{"formula": "α-quartz SiO2", "case": "Zn substitutional on Si (ZnSi), charge -1, spin 1/2, about C2 symmetry, nucleus: O with 2 Si at 1.61 to 1.62 Å, 2.69 Å from the atom with the most spin, mean of 2 alike", "xc": "DD-PBE0 on HSE06 geometries", "¹⁷O isotropic hyperfine coupling constant [MHz]": -0.18, "axial component of the ¹⁷O hyperfine tensor, (A∥ − A_iso)/2 [MHz]": -1.03, "¹⁷O quadrupolar coupling constant CQ [MHz]": -5.49, "∫(ρ↑ − ρ↓) dV over the atom's Voronoi cell [electrons]": 0.004}